| Formula | Symmetry | System | Method | Remark | Atomic spin population (Voronoi partitioning) [electrons] |
|---|---|---|---|---|---|
| 3C-SiC | F-43m | Au on Si's site, 3C polytype, charge -1, spin 1, about C3v symmetry, nucleus: C with 4 Si at 1.87 to 1.89 Å, 4.82 Å from the atom with the most spin, mean of 3 alike | r²SCAN on HSE06 geometries | the ground state is unsure | 0.019 |
| ferroelectric orthorhombic HfO2 | - | Mg_Hf-V_O associate, charge +1, spin 1/2, on the O site with 3 Hf at a mean 2.10 Å, about C1 symmetry, nucleus: Hf with 7 O at 2.04 to 2.24 Å, 2.24 Å from the atom with the most spin | PBEsol on HSE06 geometries | this charge is never the stable one; the electron may be partly the host's own | -0.009 |